Calculated properties

| crystal | case | functional | remark | result |
|---|---|---|---|---|
| B on Si's site with added H near the interface of pseudomorphic Si0.75Ge0.25 on Si(001) | 7.6 Å from interface 1 on the Si0.75Ge0.25 side | HISS | one site in one model; not checked against measurements | E_pass (vs. H2 molecules, E_F at Si0.75Ge0.25 midgap, exothermic if negative) 0.56 eV |
| oxygen vacancy with 2 incorporated hydrogen atoms near the interface of amorphous SiO2 on amorphous InGaZnO4 | d_int = 2.2 Å (in a-InGaZnO4, from interface #2) | HISS | one site in one model; the defect moves or rebonds away from this site; an unsure charge correction; a lower structure may be missing; the passivant doesn't stay bonded at the defect; a nearby site is lower; a lower state of another sort isn't counted; includes a wider rearrangement of the stack; not checked against measurements | passivation energy with respect to molecular H2 for E_F at midgap of amorphous InGaZnO4 (exothermic < 0) -3.88 eV |